With r²SCAN+rVV10, we obtain for AgAlOSe (space group P4/nmm) a density of states within about 0.2 eV of the Fermi level of 0.123 states/eV per atom.
With DFT-r2SCAN, we obtain for RePt3O6 (space group Cmmm) (on the lattice of MnPt3O6) a density of states within about 0.2 eV of the Fermi level of 0.493 states/eV per atom.
Calculations on monoclinic FeAuSb₄ (space group P2/m) ((001) plane strained biaxially by +3%) with v2-sregTM yield a density of states within about 0.2 eV of the Fermi level of 0.592 states/eV per atom.
With DFT (LDA), we obtain for tetragonal TiMo₂SiN₂ (space group P4mm) a density of states within about 0.2 eV of the Fermi level of 0.899 states/eV per atom.